When Ba5Ga2Ge in I4/mcm, No. 140 is calculated with r2SCAN, the Ga–Ga nearest-neighbor distance is 2.46 Å, the shortest Ba–Ga distance is 3.55 Å and the shortest Ba–Ge distance is 3.60 Å.
We ran r2SCAN on Lu2Rh2O7 pyrochlore and found that its reflectivity at 450 nm is 25 %, its reflectivity at 550 nm is 20 %, its reflectivity at 633 nm is 18 % and its reflectivity at 650 nm is 17 %.
We ran r2SCAN on Y3ScO6 in Cmc21 and found that its mean Bader charge on yttrium atoms is 2.22 e, its mean Bader charge on scandium atoms is 2.00 e and its mean Bader charge on oxygen atoms is -1.44 e.
When C10H8CaF4O6 in C2/c, No. 15 is calculated with r2SCAN+rVV10, the E_hull is 318 meV atom⁻¹, the atomisation energy per atom is 5.01 eV/atom and the density ρ is 1.66 g cm⁻³.
When RbNiPuS3 in Cmcm, No. 63 is calculated with r2SCAN, the size of the spin moment per nickel atom with spin-orbit interaction included is 1.04 μ_B, the size of the spin moment per plutonium atom with spin-orbit interaction included is 4.05 μ_B and the net spin moment with SOC is 2.85 μB per formula unit.
We ran r2SCAN on Fr2RbInF6 in Fm-3m, No. 225 and found that its C11 is 71.3 GPa, its C12 is 16.5 GPa and its C44 is 9.7 GPa.
When RhPd3Pt4 in Immm is calculated with r2SCAN, the electric field gradient V_zz at Rh is 6.63 ×10²¹ V/m² and the asymmetry parameter of the electric field gradient at Rh is 0.39.
When CaInMo2O8 in I-4 is calculated with r2SCAN+U, the largest sphere-integrated spin magnetic moment is 0.44 μ_B.
We ran r2SCAN on Mg5CuGa4 in P4/mmm, No. 123 and found that its bare Drude plasma energy is 8.68 eV, its lowest unscreened intraband plasma energy over electric-field directions is 7.98 eV, its energy of the lowest plasmon mode is 13.04 eV, its localised surface plasmon Q factor (−ε_1/ε_2) for 633 nm light is 2.4, its fraction of incident sunlight absorbed by an opaque specimen is 14 % and its visible light transmittance of a 10 nm film is 25 %.
When Na2CdUTe4 in P2/m is calculated with HSE06, the calculated electronic band gap is 1.56 eV.
When LaMgPt4Ga2 in R-3m, No. 166 is calculated with r2SCAN, the number of electrons in occupied 5d states per La atom is 2.0, the centroid of the occupied La 5d PDOS (E_F = 0) is -2.43 eV, the number of electrons in occupied 4f states per La atom is 0.2, the centroid of the occupied La 4f PDOS (E_F = 0) is -1.89 eV, the number of electrons in occupied 5d states per Pt atom is 9.1 and the centroid of the occupied Pt 5d PDOS (E_F = 0) is -3.48 eV.
When CaLaTiO4 in Aem2, No. 39 is calculated with r2SCAN+U, the number of electrons in occupied 2p states per O atom is 5.0 and the occupied O 2p band centre relative to the VBM is -4.98 eV.
When Zr5PdBi3 in P63/mcm is calculated with r2SCAN, the volume per atom is 22.3 Å³ per atom.
When Pt5Zn2Sn in Pbam, No. 55 is calculated with r2SCAN, the interband imaginary permittivity ε″ at 3 eV is 11 and the interband imaginary permittivity ε″ at 5 eV is 6.9.
We ran r2SCAN+rVV10 on Ba5Bi2O2 in C2/m, No. 12 and found that its average QTAIM atomic volume of Ba is 29.9 Å³, its average QTAIM atomic volume of Bi is 61.7 Å³ and its average QTAIM atomic volume of O is 17.4 Å³.
When La8SiBi5 in I-4 is calculated with r2SCAN+rVV10, the ρλ along the worst axis is 61.3 ×10⁻¹⁶ Ω m² and the current spin polarization is 24 %.
When KYP4O12 in P21, No. 4 is calculated with r2SCAN, the E_hull is 0.0 meV atom⁻¹, the atomisation energy per atom is 5.58 eV/atom and the density ρ is 3.12 g cm⁻³.
When Y3Mg3Rh2Ir in P-62m, No. 189 is calculated with r2SCAN, the absorption cross section per particle volume (C_abs/V) for a small sphere immersed in water, 400 to 700 nm is 16 μm²/μm³ and the absorption cross section per particle volume (C_abs/V) for a small sphere immersed in water, 700 to 1350 nm is 4.5 μm²/μm³.
When BaNiPuS3 in Cmcm, No. 63 is calculated with r2SCAN, the net magnetic moment μ is 0.67 Bohr magnetons per atom.
When Y3Pd2Au3 in P-62m, No. 189 is calculated with r2SCAN (remark: metallic, and in good metals electrons carry most of the heat), the bulk-to-shear modulus ratio is 2.94, the longitudinal speed of sound is 3.71 km s⁻¹, the transverse elastic wave velocity v_t is 1.80 km s⁻¹, the average speed of sound is 2.02 km s⁻¹, the Debye temperature (Θ_D) is 217 K and the minimum phonon thermal conductivity is 0.53 W/(m K).
We ran r2SCAN on TiIr4Al3 in I4/mmm, No. 139 and found that its ρλ along the worst axis is 44.9 ×10⁻¹⁶ Ω m².
We ran r2SCAN+rVV10 on Ag2MgGaTe4 in I-4, No. 82 and found that its number of electrons in occupied 4d states per Ag atom is 9.8, its centroid of the occupied Ag 4d PDOS (E_F = 0) is -3.80 eV, its number of electrons in occupied 4s states per Ga atom is 1.1, its centroid of the occupied Ga 4s PDOS (E_F = 0) is -7.02 eV, its number of electrons in occupied 4p states per Ga atom is 1.9 and its number of electrons in occupied 5s states per Te atom is 1.8.
We ran r2SCAN on NaCu3F6 in Cmmm, No. 65 and found that its formation energy from the elements is -1.93 eV/atom.
When Ca7Si3N2 in P2/m, No. 10 is calculated with r2SCAN, the bulk modulus B_0 is 53 GPa.